| Crystal | Case | Method | Remark | Lowest segregation energy, referenced to a substitutional site in bulk CoSi2 (negative values favour segregation) [eV] |
|---|---|---|---|---|
| Ni_Si substitutional defect at the Σ11 (113) symmetric [1-10]-tilt grain boundary in fluorite CoSi2 | 1 solute atom per 0.94 nm² | DFT (PBEsol) | not checked against measurements | -1.42 |
| Cl substituting for Co at the coincidence interface of Si-terminated CoSi2(111) with Ta-terminated WC-type TaN(0001) | one solute atom per 0.86 nm², matched at 7:12 surface cells, rotated by 10.9°, TaN strained by -2.2% and -2.2% | DFT (PBEsol) | not checked against measurements; an idealized interface, with no sites tried inside the TaN; the solute relaxes over 1 Å off that site | -0.59 |